formula & space group & functional & result \\
\hline
tetragonal MnRh12Ir3 intermetallic & P4/mmm, #123 & r2SCAN meta-GGA & number of 3d electrons per manganese atom in filled states 5.5; centroid of the occupied Mn 3d PDOS (EF = 0) -2.92 eV; number of 4d electrons per rhodium atom in filled states 8.2; centroid of the occupied Rh 4d PDOS (EF = 0) -3.17 eV; number of 5d electrons per iridium atom in filled states 7.8; centroid of the occupied Ir 5d PDOS (EF = 0) -3.59 eV \\
orthorhombic Hf2Rh3Ir3 intermetallic & Pmmm, #47 & r2SCAN meta-GGA & Im ε_inter at ħω = 3 eV 26; Im ε_inter at ħω = 5 eV 14 \\